| compound | symmetry | method | result |
|---|---|---|---|
| PtCu5Al2 | Pbam | r2SCAN | unscreened plasma energy of free electrons 6.22 eV; least unscreened plasma energy over polarisations 5.88 eV; lowest plasmon 18.27 eV; plasmonic quality −ε1/ε2 at 633 nm 0.94; sunlight absorbed by an opaque piece 27 %; daylight through a 10 nm film 39 % |
| CaZnAs2 | P4/nmm | r2SCAN | unscreened plasma energy of free electrons 5.10 eV; least unscreened plasma energy over polarisations 0.47 eV; lowest plasmon 2.01 eV; width of clear window above plasmon 0.00 eV; sunlight absorbed by an opaque piece 50 %; daylight through a 10 nm film 67 % |